DFT results

We ran B3LYP-D4/C-PCM on the intermediate in the aqueous cleavage of the Ge-N bond of Ge(OH)3-NHGeH3 (a cluster model of germanium oxynitride) by water (3 further explicit waters, in pure water, associative path; at this point: adduct) and found that its Ge-N distance (bond to the leaving group) is 2.052 Å. When the second intermediate in the aqueous cleavage of the Ge-N bond of GeF3-NH2 (a cluster model of the oxidised surface of a nitride of Ge) by H2O2 (keeping its O-O bond) (3 further explicit waters, etchant at 1 mol/L, associative path; at this point: adduct) is calculated with B3LYP-D4/C-PCM, the Ge-N distance (bond to the leaving group) is 1.846 Å, the Ge-O distance (new bond) is 1.839 Å and the angle between the new bond and the bond to the leaving group is 122 degrees. When gaseous Ge(hmds)2 (name: bis(bis(trimethylsilyl)amido)germanium) is calculated with ωB97X-D3(BJ), the Ge-N distance (center to ligand) is 1.864 Å and the N-Ge-N angle is 105 degrees. We ran B3LYP-D4/C-PCM on the third intermediate in the aqueous cleavage of the Ge-N bond of GeF3-NHGe(OH)3 (a cluster model of the oxidised surface of a nitride of Ge) by H2O2 (keeping its O-O bond) (3 further explicit waters, etchant at 1 mol/L, associative path; at this point: adduct) and found that its Ge-N distance (bond to the leaving group) is 1.938 Å, its Ge-O distance (new bond) is 1.782 Å and its angle between the new bond and the bond to the leaving group is 123 degrees.